First-principles data

BaPrFe2O6 (I4/mmm); r²SCAN; density 6.74 g/cm³; energy above competing phases 45 meV/atom; states at Fermi level 0.09 per eV per atom
CdFe2Se4 (P222); r2SCAN+rVV10; density 4.92 g/cm³; cohesive energy 3.54 eV/atom